Calculated properties

Within DFT (r2SCAN), a free-standing 0.58 nm diameter [10-10] nanowire of tantalum disilicide (P6222) (15 atoms per repeat, as Ta5Si10, in a competing spin state with moments of up to 0.04 μB that sum to 0.18 μB) (remark: partly reconstructed from the ideal cut) is found to have a relative energy per 15-atom cell (above its nonmagnetic state) of -0.004 eV.